Q: What does MS0 give for Na2AlF5 [No. 123] (remark: doubtful)?
A: The hole effective mass (harmonic mean over directions) is 3.181 m_0.

Q: What does r2SCAN+D3(BJ) give for 2H-WS2 [No. 194] (under uniaxial strain of +1% in the [1-100] direction)?
A: The ⟨ε⊥⟩ is -0.175 %.

Task: estimate the DFT-PBEsol result for ZnIn2Se4 [P-42m] (+2% biaxial strain in the (001) plane) (remark: without LO-TO splitting).
Answer: highest Γ-point phonon frequency 206 cm⁻¹

Task: estimate the PET-OMat-S (machine-learned potential) result for ZnTl2SnAs4 [No. 121] (remark: without LO-TO splitting).
Answer: highest Γ-point phonon frequency 202 cm⁻¹